Calculated properties

When InGa4P4Sb (R3m) (+4.5% shear strain between [11-20] and [1-100]) is calculated with PET-MAD-S 1.6 (machine-learned potential), the softest optical mode frequency at q = 0 (negative if unstable) is 36.75 cm⁻¹. When Al4CuRh3 (P4/mmm, no. 123) is calculated with PBEsol, the softest optical mode frequency at q = 0 (negative if unstable) is 93.81 cm⁻¹, the e-ph resistivity at 300 K (I ∥ ab) is 6.316 micro-ohm cm, the phonon-limited electrical resistivity ρc at 300 K is 5.990 micro-ohm cm, the EPC constant λ is 0.133 and the 300 K electron mean free path is 37.95 nm. When CrZr7 (Cmmm, no. 65) is calculated with PBEsol, the softest optical mode frequency at q = 0 (negative if unstable) is 46.36 cm⁻¹. We ran HSE06 on AlB2Mn2 MAB phase (ε_biax = +3% in the (001) plane) (remark: doubtful: it relaxed to a cell whose proportions differ from the given one's by over 8%) and found that its softest optical mode frequency at q = 0 (negative if unstable) is 207.2 cm⁻¹. We ran r2SCAN on LaO3Sc (R3c, no. 161) and found that its softest optical mode frequency at q = 0 (negative if unstable) is 65.71 cm⁻¹. We ran EAM (force field) on L12 AlNi3 (ε_biax = +2.4% in the (110) plane) and found that its softest optical mode frequency at q = 0 (negative if unstable) is 201.7 cm⁻¹. When Au3Bi2Ga (I4/mmm, no. 139) is calculated with SevenNet-0 (machine-learned potential), the softest optical mode frequency at q = 0 (negative if unstable) is -25.96 cm⁻¹. When Ge2PbSn (Pmc2_1, no. 26) is calculated with r2SCAN, the softest optical mode frequency at q = 0 (negative if unstable) is 28.81 cm⁻¹. We ran LDA on γ-CuTi-type AgTi (+3.6% shear deformation between [100] and [001]) and found that its softest optical mode frequency at q = 0 (negative if unstable) is 96.99 cm⁻¹. When HgLiRbTe2 (I-4m2, no. 119) is calculated with PET-OMAD-S (machine-learned potential), the softest optical mode frequency at q = 0 (negative if unstable) is 43.82 cm⁻¹. When Fe2MnTi3 (P4/mmm, no. 123) (pressure: 8 GPa) is calculated with PET-OMat-S (machine-learned potential), the softest optical mode frequency at q = 0 (negative if unstable) is 118.7 cm⁻¹. When BiF6Ga (R-3, no. 148) (ε_biax = +1% in the (11-20) plane) is calculated with PBE0+SOC, the softest optical mode frequency at q = 0 (negative if unstable) is 67.67 cm⁻¹. When Bi2O7Sn2 (C2/m, no. 12) (pressure: 12 GPa) is calculated with PBEsol, the softest optical mode frequency at q = 0 (negative if unstable) is 51.68 cm⁻¹, the mean clamped-ion dielectric constant is 6.130 and the long-wavelength refractive index n∞ averaged over polarisation directions is 2.476. We ran r2SCAN+D3(BJ) on O2Se (Aea2, no. 41) and found that its softest optical mode frequency at q = 0 (negative if unstable) is -33.61 cm⁻¹. When CaCu2 (Imma, no. 74) is calculated with PET-OMat-S (machine-learned potential), the softest optical mode frequency at q = 0 (negative if unstable) is 97.23 cm⁻¹. When Ta2Mo2S7Se (P3m1) is calculated with rVV10, the softest optical mode frequency at q = 0 (negative if unstable) is 14.40 cm⁻¹. When 1T-PtS2 (P-3m1) (+3.38% shear strain between [1-100] and [0001]) is calculated with LDA (remark: doubtful: it relaxed to a cell whose proportions differ from the given one's by over 8%), the softest optical mode frequency at q = 0 (negative if unstable) is 294.9 cm⁻¹. When FI2KSn (P2_1/m, no. 11) (ε_biax = -3% in the (001) plane) is calculated with HSE06+D3(BJ), the softest optical mode frequency at q = 0 (negative if unstable) is 43.29 cm⁻¹. We ran N12 on InGaP2 (Cmmm) (at 1.5 GPa) and found that its softest optical mode frequency at q = 0 (negative if unstable) is 55.20 cm⁻¹, its mean clamped-ion dielectric constant is 9.088 and its long-wavelength refractive index n∞ averaged over polarisation directions is 3.015. When ordered Hg0.25Zn0.75Se0.75Te0.25 (P3m1, no. 156) is calculated with HSE06, the softest optical mode frequency at q = 0 (negative if unstable) is 23.09 cm⁻¹. When Cu2HfSi2 (I4/mmm, no. 139) is calculated with PBEsol, the softest optical mode frequency at q = 0 (negative if unstable) is 137.1 cm⁻¹, the e-ph resistivity at 300 K (I ∥ ab) is 23.16 micro-ohm cm, the phonon-limited electrical resistivity ρc at 300 K is 31.51 micro-ohm cm, the EPC constant λ is 0.297 and the 300 K electron mean free path is 10.81 nm. We ran HSE12 on Heusler Co2GaMn (remark: doubtful) and found that its softest optical mode frequency at q = 0 (negative if unstable) is 174.7 cm⁻¹. We ran r2SCAN on Cu2GeS3 (Imm2, no. 44) ([001] axis strained uniaxially by +1.2%) and found that its softest optical mode frequency at q = 0 (negative if unstable) is 68.93 cm⁻¹. We ran EAM (force field) on Mo4Ni3 (P6/mmm, no. 191) and found that its softest optical mode frequency at q = 0 (negative if unstable) is 106.1 cm⁻¹. When Al2Ca3Te6 (R3, no. 146) is calculated with MACE-MPA-0 (machine-learned potential), the softest optical mode frequency at q = 0 (negative if unstable) is 32.39 cm⁻¹. We ran PBEsol on Y3Fe2Mg (P4/mmm) and found that its softest optical mode frequency at q = 0 (negative if unstable) is 63.46 cm⁻¹. When chalcopyrite AgAlS2 (I-42d) is calculated with PBEsol, the softest optical mode frequency at q = 0 (negative if unstable) is 34.83 cm⁻¹, the average κL at 300 K is 1.255 W m⁻¹ K⁻¹, the lattice contribution to the thermal conductivity normal to the c axis at 300 K is 1.305 W m⁻¹ K⁻¹, the lattice contribution to the c-axis thermal conductivity at 300 K is 1.155 W m⁻¹ K⁻¹ and the directionally averaged lattice thermal conductivity at 300 K without isotope scattering is 1.260 W m⁻¹ K⁻¹. When LiS2Sb (Pnma, no. 62) is calculated with rVV10, the softest optical mode frequency at q = 0 (negative if unstable) is 18.46 cm⁻¹. We ran r2SCAN on O6Pd2Zr (P-31m, no. 162) ([1-100] axis strained uniaxially by +1%) and found that its softest optical mode frequency at q = 0 (negative if unstable) is 193.5 cm⁻¹, its mean clamped-ion dielectric constant is 8.821 and its long-wavelength refractive index n∞ averaged over polarisation directions is 2.970. We ran PBEsol on weberite-type La3O7Ta and found that its softest optical mode frequency at q = 0 (negative if unstable) is -31.03 cm⁻¹, its mean clamped-ion dielectric constant is 4.918 and its long-wavelength refractive index n∞ averaged over polarisation directions is 2.218. We ran PBEsol on TeZn (P3m1, no. 156) and found that its softest optical mode frequency at q = 0 (negative if unstable) is 17.15 cm⁻¹. We ran PBEsol on CsKTe (P4/nmm, no. 129) and found that its softest optical mode frequency at q = 0 (negative if unstable) is 37.11 cm⁻¹, its mean clamped-ion dielectric constant is 4.074 and its long-wavelength refractive index n∞ averaged over polarisation directions is 2.018.